Computed values

amorphous indium-gallium oxide (1:2 In:Ga), O atom (bonded to 2 In and 1 Ga; 3.07 Å from the defect) at an O vacancy holding one H (charge +1; as H on metal; the missing O was bonded to 2 In and 1 Ga; nearest metals Ga at 1.9 Å, In at 2.7 Å, Ga at 3.0 Å, Ga at 3.2 Å and In at 3.2 Å) by LAK on r²SCAN geometries (remark: such values missed their lab check; a learned potential made the glass) => quadrupole coupling C_Q of ¹⁷O 5.40 MHz